Calculated properties

DFT-r2SCAN gives YNi₄B in P6/mmm (+1% (0001) biaxial strain) a lattice parameter along the a axis of 5.000 Å, a c-axis length of 6.835 Å, a calculated density of 7.507 g/cm³, an average nearest-neighbor distance of 2.239 Å, a shortest B–neighbor distance in the first coordination shell of 2.022 Å and a longest center-to-vertex distance in the B coordination polyhedron of 2.022 Å.